Computed values

Task: estimate the HSE06 on r²SCAN geometries result for a Ga atom (bonded to 4 O; 3.53 Å from the defect) at an O vacancy (charge +2; the missing O was bonded to 2 Ga and 1 Zn; nearest metals Ga at 1.8 Å, Zn at 2.4 Å, Ga at 2.5 Å, Ga at 3.2 Å and Ga at 3.5 Å) in Ga-Zn-O in the amorphous phase (Ga:Zn at. ratio 5:1) (remark: such values missed their lab check; a learned potential made the glass).
Answer: quadrupole coupling C_Q of ⁷¹Ga 11.7 MHz

Task: estimate the HSE06 on r²SCAN geometries result for a Ga atom (bonded to 5 O; 3.20 Å from the defect) at an O vacancy holding one H (charge -1; as H on metal; the missing O was bonded to 1 In and 2 Ga; nearest metals Ga at 1.6 Å, In at 1.7 Å, Ga at 2.1 Å, Ga at 3.2 Å and Ga at 3.8 Å) in In-Ga-O in the amorphous phase (In:Ga at. ratio 1:2) (remark: such values missed their lab check; a learned potential made the glass; metals trap two of the electrons, and in HSE06 such forms are almost never as stable as charge +1).
Answer: quadrupole coupling C_Q of ⁷¹Ga 17.0 MHz